Simulation summary

## bixbyite Y2O3, F-for-O substitution, total magnetization (μB): 0 for q = +1, 1 for q = 0
HSE results
transition level above valence band (+1/0): 5.08 eV
transition level below conduction band (+1/0): 0.58 eV

## wurtzite AlN [P63mc], Ir-for-Al substitution, total magnetization (μB): 3 for q = -1, 2 for q = -2
HISS results
remark: this method missed its lab check
transition level above valence band (-1/-2): 4.95 eV
transition level below conduction band (-1/-2): 1.67 eV

## 3R-MoS2 [R3m], interstitial K
DD-RSH-CAM results
remark: a lower state may be missing; a less sure level; may be too deep; this method missed its lab check
transition level above valence band (+1/0): 1.22 eV
transition level below conduction band (+1/0): 0.10 eV

## Pb2ZrTiO6 [R3m], Ru-for-Ti substitution
DD-RSH-CAM results
remark: less sure for a partly filled d or f shell; a charge may not be stable
transition level above valence band (+3/+2): 0.17 eV
transition level above valence band (+2/+1): 0.26 eV

## ceria (CeO2), Mn-for-Ce substitution
DD-RSH-CAM results
remark: less sure for a partly filled d or f shell; r2SCAN misplaces the host's 4f levels; the carriers may be the host's own; a charge may not be stable; this method missed its lab check
transition level above valence band (-1/-3): 3.12 eV
transition level below conduction band (-1/-3): 2.01 eV

## zinc-blende GaSb [F-43m], I-for-Sb substitution
DD-RSH-CAM results
remark: an unsure finite-size correction; spin-orbit coupling matters here, and is left out
transition level above valence band (+2/0): 0.72 eV
transition level below conduction band (+2/0): 0.29 eV

## 4H-SiC, complex formed by an Al-for-Si substitution and a Si antisite on the C site, on the quasi-cubic site of C and the quasi-cubic site of Si, net spin 0 μB at charge +1 and 1 μB at charge 0
r²SCAN results
remark: this method missed its lab check
transition level above valence band (+1/0): 0.38 eV
transition level below conduction band (+1/0): 2.22 eV

## HfZrO4 [P-1], Re-for-Hf substitution, alloy with an ordered atomic arrangement
HSE results
remark: spin-orbit coupling matters here, and is left out; less sure for a partly filled d or f shell; the host's gap may be too narrow
transition level above valence band (+3/+2): 1.36 eV
transition level below conduction band (+3/+2): 4.08 eV
transition level above valence band (+2/+1): 1.93 eV
transition level below conduction band (+2/+1): 3.52 eV
transition level above valence band (+1/0): 2.97 eV
transition level below conduction band (+1/0): 2.48 eV